DFT (r2SCAN) gives Ta (Im-3m, No. 229) (under isotropic tensile stress) (remark: not checked against measurements; approximate; only a few wavevectors were tested) a soft-phonon-limited theoretical strength (true stress) of 26.2 GPa and an average nominal linear strain at the onset of instability of 6.2 %.

DFT (r2SCAN) gives Mo (Im-3m, No. 229) ((111) biaxial tension, equal in-plane strains, zero out-of-plane normal stress) (remark: not checked against measurements; approximate; only a few wavevectors were tested) a soft-phonon-limited theoretical strength (true stress) of 21.3 GPa and a biaxial engineering strain at first instability of 5.8 %.

DFT (r2SCAN) gives Cu (Fm-3m, No. 225) (under uniaxial tension along [100], all other stress components relaxed) (remark: not checked against measurements; approximate; only a few wavevectors were tested) an ideal strength (true stress, limited by elastic instability) of 9.78 GPa and a tensile ε_eng at instability onset of 9.3 %.

DFT (r2SCAN) predicts that MoSi2 (I4/mmm) (C11b structure, in tension along [110], other stresses relaxed) (remark: not checked against measurements; approximate; only a few wavevectors were tested) has a soft-phonon-limited theoretical strength (true stress) of 32.1 GPa and a tensile ε_eng at instability onset of 10.8 %.

DFT (r2SCAN) gives AlRu (Pm-3m, No. 221) (under uniaxial tension along [221], all other stress components relaxed) (remark: not checked against measurements; run without spin, though a magnetic state lies lower at the highest stress; approximate; only a few wavevectors were tested) a soft-phonon-limited theoretical strength (true stress) of 25.3 GPa and a tensile ε_eng at instability onset of 13.7 %.

DFT (r2SCAN) predicts that TiSi2 (Fddd) (C54 structure, axes b < a < c, in uniaxial strain normal to (001), lateral lattice held) (remark: not checked against measurements; approximate; only a few wavevectors were tested) has an ideal strength (true stress, limited by elastic instability) of 25.0 GPa and a tensile ε_eng at instability onset of 9.1 %.

DFT (r2SCAN) gives CoSi2 (Fm-3m, No. 225) (fluorite-type structure, under a constant hydrostatic pressure of 4 GPa, in shear on (001) along [110], other stresses relaxed, stress and strain counted from the hydrostatic state) (remark: not checked against measurements; approximate; only a few wavevectors were tested) a soft-phonon-limited theoretical strength (true stress) of 10.0 GPa and an engineering shear strain γ at first instability of 10.8 %.

DFT (r2SCAN) gives TaN (P-6m2, No. 187) (WC structure, uniaxial tensile stress along [0001] superimposed on a constant 4 GPa hydrostatic pressure, stress and strain measured from the pressurized state) (remark: not checked against measurements; approximate; only a few wavevectors were tested) a soft-phonon-limited theoretical strength (true stress) of 92.9 GPa and a tensile ε_eng at instability onset of 15.6 %.

DFT (r2SCAN) gives TaLiO3 (R3c, No. 161) (LiNbO3 prototype, [10-10] compression, all other stresses zero) (remark: not checked against measurements; approximate; only a few wavevectors were tested) an ideal strength (true stress, limited by elastic instability) of 48.5 GPa and a nominal compressive strain at the onset of instability of 17.6 %.

DFT (r2SCAN) predicts that Al3Ta (I4/mmm, No. 139) (D022 structure, in tension along [001], other stresses relaxed) (remark: not checked against measurements; approximate; only a few wavevectors were tested) has a soft-phonon-limited theoretical strength (true stress) of 29.4 GPa and a tensile ε_eng at instability onset of 15.4 %.

DFT (r2SCAN) predicts that ZrB2 (P6/mmm, No. 191) (AlB2-type phase, under pure shear stress on (11-20) along [0001]) (remark: not checked against measurements; approximate; only a few wavevectors were tested) has a soft-phonon-limited theoretical strength (true stress) of 46.6 GPa and an engineering shear strain γ at first instability of 23.9 %.

DFT (r2SCAN) gives Ga2O3 (C2/m, No. 12) (β-Ga2O3 structure, b < c < a, β = 104°, uniaxial compression along [010], all other stress components relaxed) (remark: not checked against measurements; approximate; only a few wavevectors were tested) an ideal strength (true stress, limited by elastic instability) of 42.0 GPa and a nominal compressive strain at the onset of instability of 11.0 %.